- Zr2Be17 (space group R-3m): r²SCAN V/N 9 Å³/atom